Computed values

| formula | space group | method | formation energy per atom [eV atom⁻¹] |
|---|---|---|---|
| PtTeI2 | P21/m, No. 11 | r²SCAN+rVV10+SOC | -0.4 |
| LiMgBi intermetallic | R-3m, No. 166 | DFT (r2SCAN) | -0.5 |